Simulation summary

tetragonal Ba2Bi3 in P4/mbm
functional: r2SCAN+rVV10
mean Bader basin volume (Ba): 30.4 Å³
mean Bader basin volume (Bi): 43.7 Å³

monoclinic C9H13NO2S in P21
functional: r2SCAN+rVV10
mean Bader basin volume (C): 10.2 Å³
mean Bader basin volume (H): 6.1 Å³
mean Bader basin volume (O): 19.1 Å³
mean Bader basin volume (N): 14.7 Å³
mean Bader basin volume (S): 5.7 Å³

trigonal GaAmTeO6 in P-31c
functional: r2SCAN meta-GGA
mean Bader basin volume (Ga): 6.9 Å³
mean Bader basin volume (Am): 18.4 Å³
mean Bader basin volume (Te): 8.4 Å³
mean Bader basin volume (O): 13.8 Å³

tetragonal Ba8Bi5F in I-4
functional: r2SCAN+rVV10
mean Bader basin volume (Ba): 32.4 Å³
mean Bader basin volume (Bi): 57.9 Å³
mean Bader basin volume (F): 26.4 Å³

tetragonal LaAgBiO in P4/nmm
functional: r2SCAN meta-GGA
mean Bader basin volume (La): 21.2 Å³
mean Bader basin volume (Ag): 20.9 Å³
mean Bader basin volume (Bi): 37.9 Å³
mean Bader basin volume (O): 14.0 Å³

orthorhombic Pt5Ga3 in Pbam
functional: r2SCAN meta-GGA
mean Bader basin volume (Pt): 17.6 Å³
mean Bader basin volume (Ga): 10.3 Å³

monoclinic C15H13N3 in P21
functional: r2SCAN+rVV10
mean Bader basin volume (C): 10.9 Å³
mean Bader basin volume (H): 6.3 Å³
mean Bader basin volume (N): 12.5 Å³

C30H22N6 in P-1
functional: r2SCAN+rVV10
mean Bader basin volume (C): 10.6 Å³
mean Bader basin volume (H): 5.8 Å³
mean Bader basin volume (N): 18.9 Å³

hexagonal Sb2Si3O9 in P63/m
functional: r2SCAN+rVV10
mean Bader basin volume (Sb): 18.0 Å³
mean Bader basin volume (Si): 2.8 Å³
mean Bader basin volume (O): 15.7 Å³

monoclinic CaMgMnO4F in C2/c
functional: r2SCAN+U
mean Bader basin volume (Ca): 12.0 Å³
mean Bader basin volume (Mg): 4.5 Å³
mean Bader basin volume (Mn): 7.5 Å³
mean Bader basin volume (O): 15.0 Å³
mean Bader basin volume (F): 12.9 Å³

orthorhombic Co3Pt in Pmm2
functional: r2SCAN meta-GGA
mean Bader basin volume (Co): 10.6 Å³
mean Bader basin volume (Pt): 16.6 Å³

tetragonal SrCuTe2Se4 in I-42m
functional: r2SCAN+rVV10
mean Bader basin volume (Sr): 20.4 Å³
mean Bader basin volume (Cu): 14.5 Å³
mean Bader basin volume (Te): 28.6 Å³
mean Bader basin volume (Se): 29.1 Å³